15R-ZnS (No. 160), temperature: 500 | HSE | lattice thermal conductivity along c at 500 K by the Boltzmann equation in HSE06 15.04 W/(m K)